DFT results

| compound | system | method | remark | C_Q(⁷¹Ga) [MHz] |
|---|---|---|---|---|
| amorphous oxide with a metal composition of In:Ga:Zn = 2:3:1 | Ga atom (bonded to 5 O; 3.90 Å from the defect) at an O vacancy (charge +2; the missing O was bonded to 1 In and 2 Ga; nearest metals In at 2.2 Å, Ga at 2.2 Å, Ga at 2.3 Å, In at 3.4 Å and Zn at 3.4 Å) | LAK on r²SCAN geometries | such values missed their lab check; a learned potential made the glass | 19.7 |